DFT results

rhombohedral GaGeMg (space group R-3m) was studied in r²SCAN, where its interband part of Im ε(ω) at a photon energy of 3 eV equals 19 and its interband part of Im ε(ω) at a photon energy of 5 eV equals 4.7.
Nb3Rh4Zn (space group Pmma) was studied in r²SCAN, where its interband part of Im ε(ω) at a photon energy of 0.5 eV equals 120, its interband part of Im ε(ω) at a photon energy of 0.75 eV equals 83, its interband part of Im ε(ω) at a photon energy of 1 eV equals 60, its interband part of Im ε(ω) at a photon energy of 1.25 eV equals 49, its interband part of Im ε(ω) at a photon energy of 1.5 eV equals 35 and its interband part of Im ε(ω) at a photon energy of 2 eV equals 31.
orthorhombic Ir$_{6}$PtW$_{5}$ (space group Immm) was studied in r²SCAN, where its interband part of Im ε(ω) at a photon energy of 0.5 eV equals 118, its interband part of Im ε(ω) at a photon energy of 0.75 eV equals 81, its interband part of Im ε(ω) at a photon energy of 1 eV equals 68, its interband part of Im ε(ω) at a photon energy of 1.25 eV equals 53, its interband part of Im ε(ω) at a photon energy of 1.5 eV equals 44 and its interband part of Im ε(ω) at a photon energy of 2 eV equals 37.
Within r²SCAN, orthorhombic Ru$_{5}$Sc$_{6}$Zn (space group Immm) is found to have an interband part of Im ε(ω) at a photon energy of 3 eV of 13 and an interband part of Im ε(ω) at a photon energy of 5 eV of 12.
SrAg2In2 (space group C2/m) was studied in r²SCAN, where its interband part of Im ε(ω) at a photon energy of 0.5 eV equals 52, its interband part of Im ε(ω) at a photon energy of 0.75 eV equals 32, its interband part of Im ε(ω) at a photon energy of 1 eV equals 28, its interband part of Im ε(ω) at a photon energy of 1.25 eV equals 30, its interband part of Im ε(ω) at a photon energy of 1.5 eV equals 29 and its interband part of Im ε(ω) at a photon energy of 2 eV equals 12.
tetragonal CuPt$_{5}$Rh$_{4}$ (space group P4/mmm) was studied in r²SCAN, where its interband part of Im ε(ω) at a photon energy of 3 eV equals 13 and its interband part of Im ε(ω) at a photon energy of 5 eV equals 4.5.
SrIrCuAl5 (space group Imm2) was studied in r²SCAN, where its interband part of Im ε(ω) at a photon energy of 0.5 eV equals 54, its interband part of Im ε(ω) at a photon energy of 0.75 eV equals 41, its interband part of Im ε(ω) at a photon energy of 1 eV equals 35, its interband part of Im ε(ω) at a photon energy of 1.25 eV equals 37, its interband part of Im ε(ω) at a photon energy of 1.5 eV equals 27 and its interband part of Im ε(ω) at a photon energy of 2 eV equals 21.
Within r²SCAN, tetragonal B$_{4}$HfTa$_{5}$ (space group P4/m) is found to have an interband part of Im ε(ω) at a photon energy of 0.5 eV of 46, an interband part of Im ε(ω) at a photon energy of 0.75 eV of 36, an interband part of Im ε(ω) at a photon energy of 1 eV of 28, an interband part of Im ε(ω) at a photon energy of 1.25 eV of 20, an interband part of Im ε(ω) at a photon energy of 1.5 eV of 17 and an interband part of Im ε(ω) at a photon energy of 2 eV of 21.
orthorhombic AuCHf$_{3}$ (space group Cmcm) was studied in r²SCAN, where its interband part of Im ε(ω) at a photon energy of 0.5 eV equals 45, its interband part of Im ε(ω) at a photon energy of 0.75 eV equals 40, its interband part of Im ε(ω) at a photon energy of 1 eV equals 27, its interband part of Im ε(ω) at a photon energy of 1.25 eV equals 27, its interband part of Im ε(ω) at a photon energy of 1.5 eV equals 24 and its interband part of Im ε(ω) at a photon energy of 2 eV equals 17.
Within r²SCAN, ScPt4 (space group Imma) is found to have an interband part of Im ε(ω) at a photon energy of 3 eV of 18 and an interband part of Im ε(ω) at a photon energy of 5 eV of 8.4.
Within r²SCAN, rhombohedral C$_{2}$Cs$_{2}$NaO$_{6}$ (space group R-3m) is found to have an interband part of Im ε(ω) at a photon energy of 0.5 eV of 0.00, an interband part of Im ε(ω) at a photon energy of 0.75 eV of 0.00, an interband part of Im ε(ω) at a photon energy of 1 eV of 0.00, an interband part of Im ε(ω) at a photon energy of 1.25 eV of 0.25, an interband part of Im ε(ω) at a photon energy of 1.5 eV of 3.6 and an interband part of Im ε(ω) at a photon energy of 2 eV of 0.60.
cubic Cr$_{3}$Ga (space group Fm-3m) was studied in r²SCAN, where its interband part of Im ε(ω) at a photon energy of 3 eV equals 19 and its interband part of Im ε(ω) at a photon energy of 5 eV equals 10.
Within r²SCAN, monoclinic Au$_{2}$Ba$_{3}$Sn$_{4}$ (space group C2/m) is found to have an interband part of Im ε(ω) at a photon energy of 3 eV of 11 and an interband part of Im ε(ω) at a photon energy of 5 eV of 6.4.
trigonal C$_{3}$Hf$_{8}$N$_{3}$S$_{2}$ (space group P-3m1) was studied in r²SCAN, where its interband part of Im ε(ω) at a photon energy of 0.5 eV equals 62, its interband part of Im ε(ω) at a photon energy of 0.75 eV equals 46, its interband part of Im ε(ω) at a photon energy of 1 eV equals 39, its interband part of Im ε(ω) at a photon energy of 1.25 eV equals 40, its interband part of Im ε(ω) at a photon energy of 1.5 eV equals 32 and its interband part of Im ε(ω) at a photon energy of 2 eV equals 18.
Within r²SCAN, rhombohedral AgAu$_{2}$Y$_{4}$ (space group R-3m) is found to have an interband part of Im ε(ω) at a photon energy of 0.5 eV of 79, an interband part of Im ε(ω) at a photon energy of 0.75 eV of 58, an interband part of Im ε(ω) at a photon energy of 1 eV of 35, an interband part of Im ε(ω) at a photon energy of 1.25 eV of 21, an interband part of Im ε(ω) at a photon energy of 1.5 eV of 13 and an interband part of Im ε(ω) at a photon energy of 2 eV of 6.6.
Within r²SCAN, Ca2Ir4AlGe3 (space group P-4m2) is found to have an interband part of Im ε(ω) at a photon energy of 3 eV of 11 and an interband part of Im ε(ω) at a photon energy of 5 eV of 5.8.
monoclinic N$_{6}$Sc$_{3}$YZr$_{2}$ (space group C2/m) was studied in r²SCAN, where its interband part of Im ε(ω) at a photon energy of 3 eV equals 3.2 and its interband part of Im ε(ω) at a photon energy of 5 eV equals 5.3.
Within r²SCAN, monoclinic Ge$_{3}$PRh$_{4}$ (space group Pm) is found to have an interband part of Im ε(ω) at a photon energy of 0.5 eV of 11, an interband part of Im ε(ω) at a photon energy of 0.75 eV of 9.0, an interband part of Im ε(ω) at a photon energy of 1 eV of 8.5, an interband part of Im ε(ω) at a photon energy of 1.25 eV of 9.8, an interband part of Im ε(ω) at a photon energy of 1.5 eV of 14 and an interband part of Im ε(ω) at a photon energy of 2 eV of 21.
Within r²SCAN, rhombohedral Ir$_{2}$Y$_{3}$ (space group R-3c) is found to have an interband part of Im ε(ω) at a photon energy of 3 eV of 15 and an interband part of Im ε(ω) at a photon energy of 5 eV of 6.3.
Within r²SCAN, ZrCu4ZnAl2 (space group R-3m) is found to have an interband part of Im ε(ω) at a photon energy of 3 eV of 11 and an interband part of Im ε(ω) at a photon energy of 5 eV of 8.9.
Within r²SCAN, rhombohedral Au$_{2}$Zn$_{15}$Zr$_{2}$ (space group R-3m) is found to have an interband part of Im ε(ω) at a photon energy of 0.5 eV of 83, an interband part of Im ε(ω) at a photon energy of 0.75 eV of 63, an interband part of Im ε(ω) at a photon energy of 1 eV of 35, an interband part of Im ε(ω) at a photon energy of 1.25 eV of 28, an interband part of Im ε(ω) at a photon energy of 1.5 eV of 24 and an interband part of Im ε(ω) at a photon energy of 2 eV of 18.
hexagonal AgHfZn (space group P-6m2) was studied in r²SCAN, where its interband part of Im ε(ω) at a photon energy of 3 eV equals 11 and its interband part of Im ε(ω) at a photon energy of 5 eV equals 8.0.
Within r²SCAN, cubic Cr$_{2}$Mo (space group Fd-3m) is found to have an interband part of Im ε(ω) at a photon energy of 0.5 eV of 99, an interband part of Im ε(ω) at a photon energy of 0.75 eV of 53, an interband part of Im ε(ω) at a photon energy of 1 eV of 42, an interband part of Im ε(ω) at a photon energy of 1.25 eV of 43, an interband part of Im ε(ω) at a photon energy of 1.5 eV of 44 and an interband part of Im ε(ω) at a photon energy of 2 eV of 42.
Within r²SCAN, orthorhombic Ag$_{3}$PtSr$_{4}$ (space group Pmm2) is found to have an interband part of Im ε(ω) at a photon energy of 0.5 eV of 29, an interband part of Im ε(ω) at a photon energy of 0.75 eV of 22, an interband part of Im ε(ω) at a photon energy of 1 eV of 18, an interband part of Im ε(ω) at a photon energy of 1.25 eV of 15, an interband part of Im ε(ω) at a photon energy of 1.5 eV of 14 and an interband part of Im ε(ω) at a photon energy of 2 eV of 11.
Within r²SCAN, Ca3Au4Al2 (space group C2/m) is found to have an interband part of Im ε(ω) at a photon energy of 3 eV of 6.4 and an interband part of Im ε(ω) at a photon energy of 5 eV of 5.3.
Sr2Pt4AuSn3 (space group P-4m2) was studied in r²SCAN, where its interband part of Im ε(ω) at a photon energy of 0.5 eV equals 69, its interband part of Im ε(ω) at a photon energy of 0.75 eV equals 45, its interband part of Im ε(ω) at a photon energy of 1 eV equals 23, its interband part of Im ε(ω) at a photon energy of 1.25 eV equals 20, its interband part of Im ε(ω) at a photon energy of 1.5 eV equals 17 and its interband part of Im ε(ω) at a photon energy of 2 eV equals 10.
Within r²SCAN, Sc2MoC2 (space group C2/c) is found to have an interband part of Im ε(ω) at a photon energy of 0.5 eV of 43, an interband part of Im ε(ω) at a photon energy of 0.75 eV of 31, an interband part of Im ε(ω) at a photon energy of 1 eV of 26, an interband part of Im ε(ω) at a photon energy of 1.25 eV of 20, an interband part of Im ε(ω) at a photon energy of 1.5 eV of 16 and an interband part of Im ε(ω) at a photon energy of 2 eV of 8.7.
orthorhombic Cu$_{2}$LaZn (space group Pnma) was studied in r²SCAN, where its interband part of Im ε(ω) at a photon energy of 0.5 eV equals 65, its interband part of Im ε(ω) at a photon energy of 0.75 eV equals 54, its interband part of Im ε(ω) at a photon energy of 1 eV equals 40, its interband part of Im ε(ω) at a photon energy of 1.25 eV equals 29, its interband part of Im ε(ω) at a photon energy of 1.5 eV equals 23 and its interband part of Im ε(ω) at a photon energy of 2 eV equals 21.
orthorhombic Br$_{5}$Na$_{2}$Sn (space group Cmcm) was studied in r²SCAN+rVV10, where its interband part of Im ε(ω) at a photon energy of 0.5 eV equals 1.9, its interband part of Im ε(ω) at a photon energy of 0.75 eV equals 0.00, its interband part of Im ε(ω) at a photon energy of 1 eV equals 0.00, its interband part of Im ε(ω) at a photon energy of 1.25 eV equals 0.00, its interband part of Im ε(ω) at a photon energy of 1.5 eV equals 0.05 and its interband part of Im ε(ω) at a photon energy of 2 eV equals 1.1.
Within r²SCAN, monoclinic BiCeO$_{6}$Sr$_{2}$ (space group P2$_{1}$/c) is found to have an interband part of Im ε(ω) at a photon energy of 0.5 eV of 0.00, an interband part of Im ε(ω) at a photon energy of 0.75 eV of 0.00, an interband part of Im ε(ω) at a photon energy of 1 eV of 0.01, an interband part of Im ε(ω) at a photon energy of 1.25 eV of 0.18, an interband part of Im ε(ω) at a photon energy of 1.5 eV of 2.2 and an interband part of Im ε(ω) at a photon energy of 2 eV of 5.2.
tetragonal Fe$_{5}$TiV$_{4}$ (space group P4/mmm) was studied in r²SCAN, where its interband part of Im ε(ω) at a photon energy of 3 eV equals 23 and its interband part of Im ε(ω) at a photon energy of 5 eV equals 9.5.
Within r²SCAN, tetragonal PtSi$_{2}$Y$_{2}$ (space group P4/mbm) is found to have an interband part of Im ε(ω) at a photon energy of 3 eV of 19 and an interband part of Im ε(ω) at a photon energy of 5 eV of 10.